compound	symmetry	method	result
orthorhombic SrPbSi5N8	Pmn2_1, no. 31	HSE06	calculated energy gap 3.83 eV
trigonal Ti5TaO3(11-22) surface	P31m, no. 157	r²SCAN	surface energy σ 1.92 J/m^2